PBEsol on HSE06 geometries gives Rh on Zr's site in monoclinic ZrO2 (P21/c) (charge 0, spin 1/2, about C1 symmetry, nucleus: Zr with 7 O at 2.06 to 2.28 Å, 3.41 Å from the atom with the most spin) (remark: hardly checked against measurements for such a metal; the isotropic part lacks core polarization) a ⁹¹Zr anisotropic hyperfine coupling constant b (A∥ = a + 2b) of -1.11 MHz.

DD-PBE0 on HSE06 geometries gives the F$_\text{O}$–F$_\text{O}$ complex in ordered Hf$_{0.5}$Zr$_{0.5}$O$_2$ (Pc) (polar orthorhombic phase, Hf and Zr in alternate (001) planes, charge +1, spin 1/2, on the O site with 1 Hf and 2 Zr at a mean 2.11 Å and the O site with 2 Hf and 1 Zr at a mean 2.11 Å, about C1 symmetry, nucleus: Zr with 7 O at 2.03 to 2.30 Å, 3.47 Å from the atom with the most spin) (remark: hardly checked against measurements for such a metal; this charge is never the stable one; the orbital term is left out, and may be large; the isotropic part lacks core polarization) a ⁹¹Zr anisotropic hyperfine coupling constant b (A∥ = a + 2b) of 0.64 MHz.